First-principles data

With SevenNet-0 (machine-learned potential), we obtain for tetragonal Hf4CB in I41md (remark: without LO-TO splitting) a highest-frequency Γ mode without LO–TO splitting of 563 1/cm.

Calculations on rhombohedral AlMoO2 in R-3m with PET-MAD-S 1.6 (machine-learned potential) (remark: without LO-TO splitting) yield a highest-frequency Γ mode without LO–TO splitting of 713 1/cm.

With DFT-PBEsol, we obtain for tetragonal PdIr in I41/amd (remark: without LO-TO splitting) a highest-frequency Γ mode without LO–TO splitting of 241 1/cm.

With DFT (r2SCAN), we obtain for Ga4AlInN6 in Cmmm (+1.6% uniaxial strain along [001], other dimensions held) (remark: without LO-TO splitting) a highest-frequency Γ mode without LO–TO splitting of 690 1/cm.

With DFT-PBEsol, we obtain for tetragonal In8CuBiNi2 in P422 (remark: without LO-TO splitting) a highest-frequency Γ mode without LO–TO splitting of 194 1/cm.

With MACE-MPA-0 (machine-learned potential), we obtain for tetragonal AlInSrSe4 in P4/nbm (remark: without LO-TO splitting) a highest-frequency Γ mode without LO–TO splitting of 347 1/cm.

Calculations on rhombohedral HgPdF6 in R-3 with WC (remark: without LO-TO splitting) yield a highest-frequency Γ mode without LO–TO splitting of 588 1/cm.

With DFT-PBEsol, we obtain for trigonal LuCaNaF6 in P3 (remark: without LO-TO splitting) a highest-frequency Γ mode without LO–TO splitting of 432 1/cm.

Calculations on Pb3MgHg2Te6 in Cmmm with MACE-MPA-0 (machine-learned potential) (remark: without LO-TO splitting) yield a highest-frequency Γ mode without LO–TO splitting of 199 1/cm.

With SevenNet-0 (machine-learned potential), we obtain for Mg2CdZn2Se5 in I-4m2 (remark: without LO-TO splitting) a highest-frequency Γ mode without LO–TO splitting of 286 1/cm.

With SevenNet-l3i5 (machine-learned potential), we obtain for hexagonal CuLiSe in P63/mmc (remark: without LO-TO splitting) a highest-frequency Γ mode without LO–TO splitting of 294 1/cm.

With r²SCAN+D3(BJ), we obtain for hexagonal ordered InTe0.5Se0.5 in P-6m2 (remark: without LO-TO splitting) a highest-frequency Γ mode without LO–TO splitting of 216 1/cm.

Calculations on Ca2Ir4ZnGe3 in P-4m2 with PET-OMAD-S (machine-learned potential) (remark: without LO-TO splitting) yield a highest-frequency Γ mode without LO–TO splitting of 280 1/cm.

With PET-OMat-S (machine-learned potential), we obtain for tetragonal ZnCoTi6 in I4/mmm (remark: without LO-TO splitting) a highest-frequency Γ mode without LO–TO splitting of 277 1/cm.

Calculations on trigonal ordered Ga0.5Al0.5Sb0.25As0.75 in P3m1 with GFN1-xTB (tight binding) (remark: without LO-TO splitting) yield a highest-frequency Γ mode without LO–TO splitting of 376 1/cm.

Calculations on tetragonal GaLu4Cd3 in P4/mmm with PET-OMAD-S (machine-learned potential) (remark: without LO-TO splitting) yield a highest-frequency Γ mode without LO–TO splitting of 138 1/cm.

Calculations on rhombohedral AlTi3Mn2S8 in R-3m with PET-OMat-S (machine-learned potential) (remark: without LO-TO splitting) yield a highest-frequency Γ mode without LO–TO splitting of 375 1/cm.

With DFT-PBEsol, we obtain for rhombohedral Tl2Ni3SeS in R3m (remark: without LO-TO splitting) a highest-frequency Γ mode without LO–TO splitting of 392 1/cm.

With PET-OMat-S (machine-learned potential), we obtain for Cd3ZnSe2Te2 in R3m (remark: without LO-TO splitting) a highest-frequency Γ mode without LO–TO splitting of 183 1/cm.

Calculations on TlTe in I4/mcm with BLYP (remark: without LO-TO splitting) yield a highest-frequency Γ mode without LO–TO splitting of 127 1/cm.

Calculations on tetragonal AgCoTi6 in I4/mmm with DFT-PBEsol (remark: without LO-TO splitting) yield a highest-frequency Γ mode without LO–TO splitting of 297 1/cm.

With hybrid DFT (HSE06), we obtain for Ag7In in Fm-3m (remark: without LO-TO splitting) a highest-frequency Γ mode without LO–TO splitting of 159 1/cm.

With rVV10, we obtain for monoclinic Si2HCl5 in P21/c (at 1 GPa) (remark: without LO-TO splitting) a highest-frequency Γ mode without LO–TO splitting of 2225 1/cm.

With PET-OMat-S (machine-learned potential), we obtain for trigonal Pt2Co9Fe in P3m1 (remark: without LO-TO splitting) a highest-frequency Γ mode without LO–TO splitting of 279 1/cm.

Calculations on C6H18Si2Po in C2/c with PET-MAD-S 1.6+D3(BJ) (machine-learned potential) (remark: without LO-TO splitting) yield a highest-frequency Γ mode without LO–TO splitting of 3109 1/cm.

Calculations on Rb4CdZnSn2 in C2/m with SG4 (remark: without LO-TO splitting) yield a highest-frequency Γ mode without LO–TO splitting of 217 1/cm.

Calculations on VMnCoNi in Pmmm with DFT-PBEsol (remark: doubtful; without LO-TO splitting) yield a highest-frequency Γ mode without LO–TO splitting of 300 1/cm.

With PET-OMat-S (machine-learned potential), we obtain for tetragonal Ir5Ag2 in I4/mmm (remark: without LO-TO splitting) a highest-frequency Γ mode without LO–TO splitting of 192 1/cm.

With GFN1-xTB (tight binding), we obtain for hexagonal Mo2NbZrS8 in P-6m2 (remark: doubtful: it relaxed to a cell whose proportions differ from the given one's by over 8%; without LO-TO splitting) a highest-frequency Γ mode without LO–TO splitting of 382 1/cm.

With PET-OMat-S (machine-learned potential), we obtain for ZrCo6Pt4Si2 in P-6m2 (remark: without LO-TO splitting) a highest-frequency Γ mode without LO–TO splitting of 317 1/cm.

With SOGGA, we obtain for Ba4SrPbN2Bi2 in Cmmm (remark: without LO-TO splitting) a highest-frequency Γ mode without LO–TO splitting of 311 1/cm.

Calculations on tetragonal W5Ti4 in I4/mmm with MACE-MPA-0 (machine-learned potential) (remark: without LO-TO splitting) yield a highest-frequency Γ mode without LO–TO splitting of 239 1/cm.